{"formula": "Ga2ZnSiP4", "sg": "No. 121", "xc": "WC", "remark": "without LO-TO splitting", "highest zone-center phonon frequency [cm⁻¹]": 473}
{"formula": "ZnBa2O2I2", "sg": "No. 12", "case": "lattice fixed to that of Sr2ZnO2I2", "xc": "r2SCAN", "mean distance to the nearest neighbour [Å]": 2.448}
{"formula": "RuWTa2", "sg": "No. 225", "xc": "rSCAN", "remark": "doubtful: the average over energy may be far from the value at the Fermi level itself, and can even change the other way", "density of states within about 0.2 eV of the Fermi level [states/eV per atom]": 0.292}
{"formula": "TlAgCs2F6", "sg": "No. 225", "xc": "r2SCANh", "volume [Å³ per atom]": 19}
{"formula": "ordered Ge0.125Si0.875", "sg": "No. 8", "case": "(001) in-plane biaxial strain of -2.4%, no out-of-plane cell relaxation", "xc": "PBEsol", "lowest optical phonon at the zone centre (negative if imaginary) [cm⁻¹]": 76.51}
{"formula": "AgTiHf", "sg": "No. 129", "xc": "r2SCAN+SOC", "density of states within about 0.2 eV of the Fermi level [states/eV per atom]": 0.418}
{"formula": "Zn3STe2", "sg": "No. 156", "xc": "HSE12s+SOC", "calculated band gap [eV]": 1.1}
{"formula": "AlK2H5", "sg": "No. 123", "xc": "HSE06", "remark": "without LO-TO splitting", "highest zone-center phonon frequency [cm⁻¹]": 1517}